Q: What does rev-vdW-DF2//r2SCAN+rVV10 give for phenylphosphonic acid adsorbed on bare Mo(110) (1.12 nm² cell) (remark: this method missed its lab check on desorption)?
A: The molecular ΔE_ads (negative for binding) is -3.79 eV.

Q: What does scalar-relativistic LDA give for the Ni–Tc pair (neutral atoms, isolated) (lowest electronic state found, relative to the separated-atom limit) (remark: not checked against measurements)?
A: The interatomic potential at 0.7 Å is 541.2 eV, the interatomic potential at 0.8 Å is 304.3 eV, the interatomic potential at 0.9 Å is 177.7 eV, the interatomic potential at 1 Å is 105.2 eV, the interatomic potential at 1.1 Å is 61.82 eV and the interatomic potential at 1.2 Å is 35.50 eV.